formula, symmetry, system, functional, remark, harmonic vibrational frequency [1/cm], "harmonic vibrational frequency (64-site supercell, single k-point) [1/cm]", vibrational frequency in the harmonic approximation with the defect's C labelled as ¹³C rather than ¹²C [1/cm]
diamond cubic Si, Fd-3m, "interstitial C next to interstitial F, charge -1, Cs symmetry, local vibrational mode: the highest of 3 found about its light atoms", r2SCAN, further local modes may be missing, 958, 976, 927